Simulation summary

* Ga on As's site near the interface of Al2O3 on In0.5Ga0.5As(110), 5.1 Å into the In0.5Ga0.5As from interface 1, the upper (110) face of In0.5Ga0.5As against Al2O3, at a site bonded to 2 Ga + 2 In: HSE (remark: one site in one model; this method missed its lab check) transition level above valence band of In0.5Ga0.5As (0/-1) 0.30 eV, transition level below conduction band of In0.5Ga0.5As (0/-1) 0.22 eV, transition level above valence band of amorphous Al2O3 (0/-1) 4.35 eV, transition level below conduction band of amorphous Al2O3 (0/-1) 1.09 eV